crystal & space group & method & G [GPa] & modulus of elasticity [GPa] & experiment \\
\hline
In3Ir2Y3 & P-62m, hexagonal & r²SCAN & 39 & 102 & - \\
CeRbTe2 & R-3m, rhombohedral & r²SCAN & 16 & 39 & - \\
Bi4AgPd3Dy4 & P-43m, cubic & r²SCAN & 36 & 93 & - \\
Pt3La2Ge & Pmm2, orthorhombic & r²SCAN & 19 & 53 & - \\
Zn4Rh2La & I4/mmm, tetragonal & r²SCAN & 42 & 113 & - \\
GaSr3Ge3 & C2/m, monoclinic & r2SCAN+rVV10 & 30 & 73 & - \\
YCoC2 & Amm2 & r²SCAN & 103 & 258 & - \\
FeSc3Ge3 & C2/m, monoclinic & r²SCAN & 64 & 158 & - \\
GaFe31 & Fm-3m, cubic & r²SCAN & 61 & 164 & - \\
Au6Cs5 & Cmmm, orthorhombic & r²SCAN & 7 & 19 & - \\
CoZr3 & Cmcm, orthorhombic & r²SCAN & 39 & 105 & - \\
In2HgGeN4 & I-42m, tetragonal & r²SCAN & 61 & 160 & - \\
VTa8Zr7C16 & P-1, triclinic & r²SCAN & 205 & 494 & - \\
La2ScGaO6 & P21/c & r²SCAN & 85 & 219 & - \\
OsNiSb4 & P2/m, monoclinic & r2SCAN+rVV10 & 67 & 169 & - \\
Mo4W5 & I4/mmm, tetragonal & r²SCAN & 146 & 377 & - \\
Ta4Cu3 & P6/mmm & r²SCAN & 95 & 246 & - \\
NbTa4Si3 & I4/mcm, tetragonal & r²SCAN & 121 & 308 & - \\
SrSiN2 & P2_1/c, monoclinic & r2SCAN+rVV10 & 39 & 104 & - \\
AlB2-type NbB2 & P6/mmm, hexagonal & r²SCAN & 210 & 510 & Young's modulus = 630 GPa \\
In2SrBa2O6 & I4/mmm, tetragonal & r²SCAN & 47 & 122 & - \\
Sn7Pt8AgS8 & P1, triclinic & r²SCAN & 53 & 138 & - \\
InCuLa & P-62m, hexagonal & r²SCAN & 31 & 82 & - \\
AlNi8Gd7O16 & P-1, triclinic & r²SCAN & 31 & 85 & - \\
MgV4O10 & P-1 & r2SCAN+U & 27 & 72 & - \\
TlSmS2 & R-3m & r2SCAN+rVV10 & 28 & 72 & - \\
Al2Cu4Ti3 & P-3m1, trigonal & r²SCAN & 65 & 168 & - \\
CaNiGa4 & Cmcm & r²SCAN & 47 & 117 & - \\
Ni3MnGe2 & P2_1/m, monoclinic & r²SCAN & 38 & 104 & - \\
InPrS2 & R-3m, rhombohedral & r2SCAN+rVV10 & 24 & 60 & - \\
In2AsSe & P4/mmm & r2SCAN+rVV10 & 40 & 101 & - \\
ZnMgO2 & Pna2_1, orthorhombic & r2SCAN+rVV10 & 45 & 121 & - \\